DFT results

compound & symmetry & case & theory & remark & EA [eV] \\
\hline
ScNbPt2Sn2 & Pmn21 & (100) surface, 8.8 Å film & HSEsol & - & 4.13 \\
orthorhombic Ag₂CdSiS₂Se₂ (110) surface & Fmm2, orthorhombic & 11.3 Å film & PBEsol & - & 4.91 \\
monoclinic Mo₂STe₃ & C2/m, monoclinic & ultrathin sheet, 1 layer & rVV10 & doubtful & 4.32 \\
monoclinic RuPS (100) surface & P2₁/c, monoclinic & 16.0 Å film & rSCAN & - & 4.81 \\
trigonal hafnium molybdate & P3̄m1, trigonal & ultrathin sheet, 1 layer & LDA & - & 5.68 \\
YO2 & C2/m & (010) surface, 3.7 Å film & r²SCAN & - & 1.34 \\
tetragonal GeSiO₄ (001) surface & P4̄2₁m, tetragonal & 16.7 Å film & r²SCAN & - & 5.01 \\
orthorhombic SnGeO₄ (001) surface & Pmmm, orthorhombic & 9.8 Å film & SCAN & - & 5.56 \\